Calculated properties

orthorhombic AlInN2(110) [wurtzite (10-10)]/orthorhombic CaCl2(100) junction
functional: r2SCAN+rVV10
work of separation: 0.832 J/m²
shortest distance across: 2.23 Å
interface dipole: -1.31 eV

R-3m GaGeTe(0001) on F-43m InP(111)A, fit 2
functional: r2SCAN+rVV10
work of separation: 0.378 J/m²
shortest distance across: 3.23 Å
interface dipole: -0.422 eV